Calculations on Ni3TeO6 in R3 (spins alternating (10-10) planes) with GGA-PBEsol yield a net magnetic moment of 0.00 μB per atom.
Calculations on cadmium zinc telluride (CdZnTe2) in R3m, rhombohedral with r²SCAN yield a calculated band gap of 1.30 eV.